First-principles data

According to PBE+U fit to orders, mean field, CrMoO4 (Cmmm) (transition: Curie) has a MFA Curie temperature from a fit to different magnetic orderings of 304 K.
At the r2SCAN+U fit to orders level, BiMnO3 (C2/c) (transition: Curie) shows a MFA Curie temperature from a fit to different magnetic orderings of 628 K, a Weiss temperature θ from a fit to spin-configuration energies of 541 K and a spin-wave bandwidth (total-energy mapping method) of 198 meV. Experiment gives BiMnO3 (monoclinic distorted perovskite) a Curie-Weiss temperature of 130 K (magnetic susceptibility).
According to r2SCAN+U fit to orders, mean field, La4Fe3O12 (C2) (transition: Curie) has a MFA Curie temperature from a fit to different magnetic orderings of 203 K.
According to r2SCAN+U fit to orders, RaNiMn2O6 (Cm) (transition: Curie) has a MFA Curie temperature from a fit to different magnetic orderings of 100 K and a spin-wave bandwidth (total-energy mapping method) of 28 meV.